r²SCAN shifted to the HSE06 gap predicts that Bi2Rb4O5 (Cm, No. 8) has a refractive index in the long-wavelength limit of 1.81, a high-frequency dielectric constant of 3.29, a refractive index n (λ = 589 nm) of 1.87, a zero-frequency electronic birefringence Δn(0) of 0.075, a refractive-index anisotropy at 589 nm of 0.087 and an Abbe number of 19. r²SCAN+U+rVV10 predicts that N3H12FeP2O6F4 (P2_1/m, No. 11) has a formation energy of -1.47 eV/atom. r²SCAN gives CuMnZrSi2 (I-4m2, No. 119) an electric field gradient V_zz at Si of -1.51 ×10²¹ V/m² and an asymmetry parameter of the electric field gradient at Si of 0.03. r²SCAN gives GaRu3Ti4 (P4/mmm, No. 123) an unscreened Drude plasma frequency ħω_p of 2.80 eV, a minimum unscreened ħω_p over polarizations of 2.28 eV, a lowest plasmon energy ħω_pl of 13.76 eV, a solar absorptance α_s (opaque) of 43 %, a visible light transmittance of a 10 nm film of 13 % and a width of the energy range where the principal components of Re ε differ in sign of 0.00 eV. r²SCAN predicts that Al4Ag2Ba (Cmmm, No. 65) has a stiffness matrix element C11 of 86.3 GPa, a stiffness matrix element C12 of 50.5 GPa, a stiffness matrix element C13 of 42.9 GPa, a stiffness matrix element C22 of 76.4 GPa, a stiffness matrix element C23 of 63.2 GPa and a stiffness matrix element C33 of 67.8 GPa. r²SCAN+rVV10 predicts that ordered Sr1.5Ca0.5Ni (C2/m, No. 12) has an average Bader charge of Sr of 0.81 e, an average Bader charge of Ca of 0.69 e and an average Bader charge of Ni of -1.56 e. r²SCAN+rVV10 predicts that CdHg2Te3 (Cc, No. 9) has a stiffness matrix element C44 of 11.5 GPa, a stiffness matrix element C55 of 11.5 GPa, a stiffness matrix element C66 of 15.6 GPa, a stiffness matrix element C15 of 5.7 GPa, a stiffness matrix element C25 of -5.7 GPa and a stiffness matrix element C35 of -0.1 GPa. r²SCAN predicts that Nb2AlC MAX phase (P63/mmc) has a size of the Al NMR quadrupolar coupling C_Q of 14.6 MHz, a highest Al NQR frequency of 4.37 MHz, an electric field gradient V_zz at C of 0.13 ×10²¹ V/m² and an asymmetry parameter of the electric field gradient at C of 0.00.